{"formula": "FePd2Ti", "sg": "#139", "xc": "PBEsol", "magnetization M [μB per atom]": 0.58}
{"formula": "Au2CCoMg", "sg": "#123", "xc": "LDA+SOC", "magnetization M [μB per atom]": 0.15}
{"formula": "GeInPu2", "sg": "#123", "xc": "BEEF-vdW", "remark": "not the ground state", "magnetization M [μB per atom]": 0.00}
{"formula": "Cd3Mg4MnS4Te4", "sg": "#8", "case": "[010] axis strained by +4.5%, remaining dimensions unchanged", "xc": "TPSSh", "magnetization M [μB per atom]": 0.31}
{"formula": "Ir3Mn2Zn", "sg": "#123", "xc": "vdW-DF-cx", "remark": "not the ground state", "magnetization M [μB per atom]": 0.23}
{"formula": "Al2Co2Cu3", "sg": "#107", "xc": "SOGGA", "magnetization M [μB per atom]": 0.26}
{"formula": "C8H28F6N2O4V2", "sg": "#2", "xc": "r2SCAN+rVV10", "magnetization M [μB per atom]": 0.04}
{"formula": "FeIrNiV", "sg": "#47", "case": "+0.5% (001) biaxial strain", "xc": "r2SCAN", "remark": "doubtful", "magnetization M [μB per atom]": 0.44}
{"formula": "HfMoO9Ti", "sg": "#99", "xc": "HISS", "remark": "doubtful: the cell isn't fully relaxed", "magnetization M [μB per atom]": 0.33}
{"formula": "Co2GeRu2Si", "sg": "#99", "xc": "PBEsol", "magnetization M [μB per atom]": 0.37}
{"formula": "Fe2MnPd", "sg": "#225", "case": "P = 10 GPa", "xc": "MS-PBEl", "remark": "doubtful: the cell isn't fully relaxed", "magnetization M [μB per atom]": 2.29}
{"formula": "BaFeLuO6Sr", "sg": "#216", "xc": "WC", "magnetization M [μB per atom]": 0.30}
{"formula": "S3Se5Sn3V", "sg": "#156", "xc": "GAM", "magnetization M [μB per atom]": 0.15}
{"formula": "Ge2NpRh2", "sg": "#139", "xc": "LDA (VWN)", "magnetization M [μB per atom]": 0.82}
{"formula": "YUO4", "sg": "P4/mmm", "case": "+1.6% biaxial strain in the (001) plane", "xc": "MGGAC", "magnetization M [μB per atom]": 0.17}
{"formula": "HfCo2P2", "sg": "I4/mmm", "xc": "optPBE-vdW", "magnetization M [μB per atom]": 0.20}
{"formula": "CGd2N2O2", "sg": "#164", "case": "-0.75% (0001) biaxial strain", "xc": "MS1", "magnetization M [μB per atom]": 2.00}
{"formula": "IrO6RhSr", "sg": "#162", "xc": "SOGGA", "magnetization M [μB per atom]": 0.08}
{"formula": "Co2Cu5Ni5", "sg": "#12", "case": "same cell size and shape as Co2Pt5Ni5", "xc": "r2SCAN", "magnetization M [μB per atom]": 0.60}
{"formula": "CrSe", "sg": "I-4m2", "xc": "HSE06", "magnetization M [μB per atom]": 0.00}
{"formula": "CCoMgRh2", "sg": "#123", "xc": "LDA+SOC", "magnetization M [μB per atom]": 0.08}
{"formula": "IrCo2Cu2Al", "sg": "Imm2", "xc": "LDA", "magnetization M [μB per atom]": 0.41}
{"formula": "lanthanum iron oxide", "sg": "#167", "case": "magnetic moments in a 90° spiral", "xc": "PBEsol+U", "magnetization M [μB per atom]": 0.00, "measured": "LaFeO3 (orthorhombic perovskite, Pnma): saturation moment per atom 0.0088 μB (single crystal, in a saturating field, weak ferromagnetic moment of canted antiferromagnet, bulk)"}
{"formula": "FeNa2O4Tl", "sg": "#10", "xc": "PBEsol", "magnetization M [μB per atom]": 0.00}